Relaxed structures from a DFT study of these cases:
- bulk wurtzite AlN; stress-free
- bulk CsCl-type RhAl; stress-free
- a shorted capacitor of wurtzite AlN (0001) between RhAl(110) electrodes; 8 cation planes thick, CsCl-type RhAl strained to fit the film, abrupt single-domain model

They can include metastable forms, forms that only their symmetry keeps from distorting, and reference structures, such as a clean host or a free molecule. Many lattices were held, and may come from another functional. Learned potentials proposed many of the starting structures, and made any amorphous part.

A periodic stack of film and electrode (110 Al, 80 N and 30 Rh atoms), relaxed in r2SCAN+rVV10 with its third lattice vector free:
220
Lattice="0 5.3705 0 -15.5034 0 0 0.7224 1.533 30.5377" pbc="T T T"
Al -9.294 0.066 0.027
Al -13.951 2.797 0.012
Al -1.469 2.861 0.016
Al -15.452 0.175 0.05
N -6.15 0.11 1.822
N -7.718 2.759 1.833
N -12.359 0.098 1.874
N -3.076 0.139 1.896
N 0.034 0.123 1.931
N -13.932 2.804 1.907
N -10.826 2.783 1.893
N -4.599 2.767 1.88
N -1.485 2.814 1.915
N -9.257 5.464 1.902
Al -6.165 3.674 2.409
Al -13.903 1.008 2.476
Al -10.818 0.993 2.47
Al -7.702 0.989 2.455
Al -4.623 1 2.485
Al -1.517 1.026 2.489
Al -12.368 3.688 2.473
Al -9.261 3.661 2.453
Al -3.056 3.699 2.451
Al 0.043 3.706 2.514
N -6.166 3.688 4.326
N -13.909 1.005 4.375
N -10.812 0.996 4.367
N -7.705 0.995 4.351
N -4.621 1 4.372
N -1.517 1.009 4.383
N -12.364 3.687 4.372
N -9.258 3.676 4.354
N -3.066 3.694 4.357
N 0.04 3.694 4.399
Al -10.811 2.788 4.947
Al -7.707 2.787 4.938
Al -4.617 2.798 4.941
Al -9.259 5.469 4.938
Al -6.165 5.468 4.949
Al -13.911 2.793 4.964
Al -1.519 2.8 4.962
Al -12.362 5.476 4.959
Al -3.066 5.479 4.957
Al 0.039 5.488 4.965
N -10.81 2.788 6.846
N -7.707 2.786 6.837
N -4.613 2.791 6.842
N -9.258 5.471 6.838
N -6.161 5.469 6.845
N -13.914 2.789 6.859
N -1.516 2.793 6.859
N -12.363 5.473 6.855
N -3.064 5.475 6.853
N 0.038 5.479 6.861
Al -13.913 1 7.443
Al -10.809 0.996 7.429
Al -7.71 0.996 7.427
Al -4.612 1 7.433
Al -1.514 1.001 7.442
Al -12.362 3.682 7.436
Al -9.258 3.681 7.426
Al -6.161 3.682 7.435
Al -3.065 3.686 7.441
Al 0.038 3.686 7.44
N -13.914 0.998 9.338
N -10.81 0.996 9.326
N -7.709 1 9.326
N -4.61 1.002 9.333
N -1.514 0.999 9.339
N -12.364 3.68 9.332
N -9.258 3.684 9.325
N -6.159 3.685 9.331
N -3.063 3.687 9.338
N 0.038 3.684 9.339
Al -13.916 2.788 9.925
Al -10.811 2.788 9.907
Al -7.708 2.789 9.915
Al -4.61 2.791 9.925
Al -1.513 2.789 9.926
Al -12.363 5.472 9.912
Al -9.259 5.474 9.912
Al -6.159 5.476 9.917
Al -3.062 5.476 9.93
Al 0.037 5.474 9.924
N -13.918 2.784 11.826
N -10.811 2.786 11.8
N -7.706 2.792 11.812
N -4.609 2.794 11.822
N -1.513 2.787 11.823
N -12.365 5.467 11.806
N -9.258 5.476 11.81
N -6.158 5.479 11.813
N -3.06 5.476 11.831
N 0.037 5.472 11.82
Al -13.912 0.987 12.403
Al -10.819 0.997 12.383
Al -7.706 1.002 12.397
Al -4.612 1.006 12.409
Al -1.506 1 12.418
Al -12.359 3.679 12.393
Al -9.263 3.681 12.384
Al -6.157 3.692 12.402
Al -3.057 3.684 12.417
Al 0.032 3.684 12.41
N -13.904 0.977 14.301
N -10.824 0.992 14.273
N -7.706 1.006 14.298
N -4.614 1.012 14.306
N -1.499 0.999 14.32
N -12.354 3.666 14.289
N -9.264 3.681 14.276
N -6.157 3.7 14.3
N -3.053 3.683 14.319
N 0.029 3.684 14.309
Al -9.275 5.478 14.834
Al -13.92 2.778 14.853
Al -10.801 2.77 14.874
Al -7.709 2.806 14.865
Al -4.614 2.802 14.903
Al -1.506 2.782 14.927
Al -12.351 5.448 14.886
Al -6.154 5.485 14.903
Al -3.062 5.484 14.885
Al 0.05 5.47 14.918
N -13.93 2.766 16.726
N -9.284 5.495 16.715
N -10.779 2.757 16.779
N -7.726 2.816 16.767
N -4.621 2.834 16.803
N -12.334 5.399 16.797
N -6.168 5.506 16.819
N -3.084 5.491 16.769
N 0.075 5.478 16.832
N -1.508 2.771 16.855
Al -7.763 1.02 17.292
Al -13.831 1.011 17.376
Al -12.373 3.566 17.355
Al -9.262 3.744 17.362
Al -3.054 3.717 17.384
Al -1.522 0.942 17.456
Al -10.821 0.973 17.478
Al -4.607 1.046 17.453
Al -6.186 3.703 17.459
Al 0.066 3.676 17.475
Rh -12.4 1.841 19.753
Rh -9.557 5.37 19.753
Rh -4.4 1.751 19.911
Al -1.866 2.644 19.924
Al -9.673 2.677 19.903
Rh -6.981 3.512 19.894
Rh -14.895 3.588 19.944
Al -12.288 4.525 19.926
Rh -1.942 5.327 19.864
Al -4.501 4.477 19.969
Al -14.926 6.238 19.958
Al -6.946 6.203 19.96
Al -10.957 6.282 21.737
Al -8.356 4.471 21.848
Rh -8.38 1.781 21.892
Al -5.741 2.649 21.897
Al -13.541 2.67 21.879
Rh -10.963 3.59 21.87
Al -0.672 4.471 21.901
Rh -13.536 5.376 21.945
Al -3.17 6.226 21.925
Rh -0.63 1.757 22.003
Rh -3.181 3.544 21.984
Rh -5.756 5.351 21.996
Rh -9.709 5.41 23.845
Rh -12.199 1.798 23.87
Al -9.667 2.726 23.892
Rh -14.851 3.56 23.93
Rh -7.074 3.557 23.881
Al -12.22 4.488 23.921
Al -7.11 6.318 23.932
Rh -4.488 1.738 23.983
Al -1.91 2.63 24.037
Al -4.451 4.404 23.999
Rh -1.891 5.324 23.993
Al -14.833 6.214 23.99
Al -13.495 2.658 25.814
Al -8.42 4.539 25.815
Rh -5.888 5.272 25.81
Rh -8.431 1.876 25.886
Rh -10.926 3.651 25.933
Rh -13.458 5.349 25.936
Rh -3.181 3.539 25.976
Al -10.921 6.339 25.987
Rh -0.589 1.63 26.061
Al -0.638 4.383 26.083
Al -3.232 6.292 26.076
Al -5.652 2.624 26.168
N -5.37 6.623 27.522
Rh -12.388 1.98 27.822
Rh -14.609 3.411 27.766
Rh -7.204 3.776 27.755
Rh -9.389 5.432 27.847
Rh -2.279 5.077 28.009
Al -9.862 2.651 28.072
Al -11.905 4.82 28.076
Al -14.743 5.879 28.072
Al -7.173 6.705 28.131
Al -1.446 2.628 28.196
Al -4.881 4.912 28.17
Rh -3.855 2.622 28.541
N -7.027 2.414 29.82
N -14.736 5.324 29.932
N -10.066 2.53 29.97
N -13.186 2.553 29.998
N -0.781 2.597 30.012
N -11.685 5.168 29.956
N -8.564 5.202 29.986
N -5.41 5.162 30.003
N -2.293 5.278 30.118
Al -5.391 1.624 30.439
Al -11.648 1.626 30.492
Al -2.361 1.688 30.528
Al -10.108 4.313 30.528
Al -7.004 4.26 30.452
Al -3.817 4.295 30.519
